Computed values

monoclinic Bi₄Te₄SeS [P2/m] by HSEsol -> calculated Eg 0.68 eV
tetragonal Ta₅Ti₂ [I4/mmm] by DFT-r2SCAN -> mean density of states in a window of roughly ±0.4 eV centred on EF 1.497 states/eV per atom
GaNiTa, (110) film, slab thickness of about 12 Å by DFT-HSE06 -> calculated Eg 0.00 eV
monoclinic ZrCu₃NaTeSeS₂ [Cm] by DFT-PBEsol -> direction-averaged hole mass mh (harmonic mean) 0.616 m₀, shear modulus (VRH average) 22.57 GPa, Hill-averaged Young's modulus 57.96 GPa, maximum zone-centre phonon frequency ω_max of the modelled cell 420.1 cm-1, Poisson's ratio from the Hill-averaged bulk and shear moduli 0.284, longitudinal wave speed cL in a polycrystal 3.898 km/s
orthorhombic Mo₃W₂V₃ [Immm] by DFT-PBEsol -> heat of formation -0.11 eV atom⁻¹
orthorhombic AuNaO₂ [Cmcm], (100) slab, film thickness 5.4 Å by DFT-r2SCAN -> ionization energy 4.62 eV
trigonal Mo₃TaS₇Te [P3m1] by HSE12s -> mean density of states in a window of roughly ±0.4 eV centred on EF 0.191 states/eV per atom
Pt4Pd3Al [C2/m], Cd substituting for Al, 1 in 4 by DFT-HSE06 -> substitution energy 2.34 eV
tetragonal Mo₅W₄Ta [P4/mmm] by DFT-HSE06 (remark: doubtful: it includes the strain energy of another functional's geometry) -> heat of formation -0.07 eV atom⁻¹
Ga2SeTe2 [Cc] by PET-MAD-S 1.6 (machine-learned potential) -> heat of formation -0.51 eV atom⁻¹
Zr5Ge3 [P63/mcm] by DFT-r2SCAN -> mean density of states in a window of roughly ±0.4 eV centred on EF 0.494 states/eV per atom
Mg2CaZnO4 [Pmm2] by RPA@r2SCAN (remark: doubtful: it includes the strain energy of another functional's geometry) -> MgZnO₂–MgCaO₂ mixing energy (Pmmn endmembers as reference) 35.21 meV/atom